First-principles data

We ran PBE+D3(BJ) on VTiS₄ (space group P2/m) (remark: doubtful) and found that its spin polarization around the Fermi energy is 20.36 % and its largest local spin magnetic moment μ_spin is 0.346 μ_B.
When the neutral Ti_Mn defect (site 2 of 2) in OsBe₃Mn₄Ti₈ (space group Pm3̄m) (cell size N_atoms = 32) is calculated with DFT (PBE), the spin polarization around the Fermi energy is -4.07 %.
We ran DFT (PBEsol) on CoMoSi (space group F4̄3m) (remark: doubtful) and found that its spin polarization around the Fermi energy is 48.69 %.
When the (001) surface of bcc Fe (space group Im-3m) (11.3 Å film) is calculated with DFT (PBE), the spin polarization around the Fermi energy is -10.21 % and the largest local spin magnetic moment μ_spin is 2.952 μ_B.
When the Ge_As defect in ordered Fe₂As₀.₅P₀.₅ (space group P4mm) (1 out of 4) is calculated with DFT (PBE) (remark: not the ground state; doubtful: the average over energy may be far from the value at the Fermi level itself, and can even change the other way), the spin polarization around the Fermi energy is -60.25 %.
We ran DFT (PBE) on FeMnLaGe₂(100) surface (space group I4̄m2) (t_film = 6.2 Å) (remark: doubtful) and found that its spin polarization around the Fermi energy is -17.06 %.
We ran DFT (PBEsol) on the (0001) surface of Ce2O3 (space group P-3m1) (5.9 Å film) and found that its spin polarization around the Fermi energy is 99.20 % and its largest local spin magnetic moment μ_spin is 0.919 μ_B.
When O substituting for Cl (next to 2 Cr) in Tl2CrMnCl6 (space group P4/mmm) (16.7% O) is calculated with DFT (PBE) (remark: doubtful), the spin polarization around the Fermi energy is 84.71 %.
We ran DFT (PBE) on FeNi(112̄0) surface (space group P6̄m2) (t_film = 4.9 Å) (remark: doubtful) and found that its spin polarization around the Fermi energy is -73.58 %.
We ran DFT-LDA on the Co_Ti defect in O3-TiNaO₂ (1 out of 7) (remark: doubtful) and found that its spin polarization around the Fermi energy is 26.11 %, its net magnetic moment of the simulation cell (spin only) is 5.243 μ_B and its largest local spin magnetic moment μ_spin is 2.030 μ_B.
Experimentally, Fe2O3 (α, R-3c) has an ordered moment of 4.9 μB (for Fe). When Fe2O3 (space group R-3c) is calculated with DFT (PBEsol), the spin polarization around the Fermi energy is -99.09 % and the largest local spin magnetic moment μ_spin is 0.854 μ_B.
We ran DFT (PBE) on NiFe₂NO(110) surface (space group I4mm) (t_film = 5.9 Å) and found that its spin polarization around the Fermi energy is -55.91 % and its largest local spin magnetic moment μ_spin is 3.365 μ_B.
We ran DFT (PBE) on Pt₂FeMo(110) surface (space group P4/mmm) (t_film = 3.8 Å) (remark: doubtful) and found that its spin polarization around the Fermi energy is -25.67 %.
We ran DFT (PBEsol) on IrAgCo(100) surface (space group Imm2) (t_film = 4.0 Å) (remark: doubtful) and found that its spin polarization around the Fermi energy is -54.85 %.
When a (111)-oriented film of FeNi₃ (ca. 10 Å thick, outermost nickel exchanged for cobalt) is calculated with LDA (VWN) (remark: doubtful), the spin polarization around the Fermi energy is -62.72 %.
We ran DFT (PBEsol) on Fe₄N (space group Pm3̄m) (remark: doubtful) and found that its spin polarization around the Fermi energy is -20.70 %.